Calculated properties

At the vdW-DF2 level, ordered SnSe0.75S1.25 [Cm, no. 8] shows a hole effective mass (harmonic mean over directions) of 0.693 mₑ.

At the Stillinger-Weber (force field) level, Zn4CdSe4Te [Imm2, no. 44] (at 0.5 GPa) shows an average volume per atom of 24.6 Å³/atom.

According to PBEsol, BaHfBi2 [R-3m] (+2% biaxial strain in the (0001) plane, other dimensions held) has a frequency of the lowest Γ-point optical mode (negative values denote imaginary frequencies) of 67.97 1/cm.

At the PBEsol level, Ga2CaB2O7 [R32, no. 155] shows a me* of 0.57 mₑ.

According to r2SCAN, EuFCl [P4/nmm, no. 129] has a max. atomic spin moment ms of 6.848 μ_B.

At the r2SCAN level, Al2O3 [Cmc2_1, no. 36] (+3% biaxial strain in the (001) plane) shows a maximum distance from O to its first-shell neighbors of 1.828 Å and a perpendicular strain ε⊥ along the (001) normal of -1.894 %.

According to SevenNet-l3i5 (machine-learned potential), Hf8TeSeS2 [Imm2, no. 44] has a transverse sound velocity vt of the polycrystalline aggregate of 2.147 km/s and a Debye temperature from elastic wave velocities of 258.6 K.

At the PBEsol level, Rb4HCl2Br [P2/m, no. 10] (on the lattice of Cs4HCl2Br) shows a mean clamped-ion dielectric constant of 2.402 and a directionally averaged long-wavelength refractive index of 1.550.

According to r2SCAN, NiAlLa2O6 [C2/m, no. 12] has a largest normal-mode wavenumber at the simulation cell's Brillouin-zone center of 726.4 1/cm and a max. atomic spin moment ms of 0.902 μ_B.

According to OFR2, NiGeN2 [P6_3/mmc, no. 194] has an average volume per atom of 10.3 Å³/atom.

At the SevenNet-0 (machine-learned potential) level, AlEuSr2 [P4mm, no. 99] shows a formation energy per atom of -0.05 eV/atom.

According to HSE06, Mg2Cu3P [R-3m] has a DOS within ~0.2 eV of EF of 0.241 states/eV per atom.

At the SCAN0 level, In2ZnS2Se2 [P1, no. 1] (at 8 GPa) shows a computed lowest direct bandgap of 3.188 eV.

At the LDA level, HfLu2MgO6 [R-3, no. 148] (remark: doubtful: it includes the strain energy of another functional's geometry) shows a formation energy per atom of -3.68 eV/atom.

According to PBEsol, InKC2O6 [R-3, no. 148] (remark: doubtful) has a me* of 0.92 mₑ.

At the r²SCAN+rVV10 level, SnRhMnTi [F-43m, no. 216] (on the lattice of TiMnCoSn) shows a computed band gap Eg of 0.25 eV.

At the HSE06 level, Ga2ZnBaGe [I-4m2, no. 119] (remark: doubtful: it includes the strain energy of another functional's geometry) shows a formation energy per atom of -0.38 eV/atom.

According to HSE06, ordered Si0.5Ge0.5 [P3m1, no. 156] (+1.5% biaxial strain in the (0001) plane) has an average volume per atom of 21.9 Å³/atom.

At the WC level, Al3Co2Ag [P4/mmm, no. 123] shows an average volume per atom of 12.9 Å³/atom.

At the HSE06 level, Cd4ZnBeSe6 [Cm, no. 8] shows a formation energy per atom of -0.80 eV/atom.

According to PBEsol, GaTi2N [R-3m, no. 166] has a vL (polycrystal) of 7.208 km/s, a transverse sound velocity vt of the polycrystalline aggregate of 4.199 km/s and a Debye temperature from elastic wave velocities of 594.5 K.

According to PBEsol, Zr3C [Immm, no. 71] has a DOS within ~0.2 eV of EF of 0.876 states/eV per atom and a Fermi-surface average of vF of 2.867 10⁵ m/s.

At the rVV10 level, SnIn2F4 [I4/mmm, no. 139] shows a formation energy per atom of -2.09 eV/atom.

According to vdW-DF-cx, TiSb2 [P4/nmm, no. 129] has a computed band gap Eg of 0.00 eV.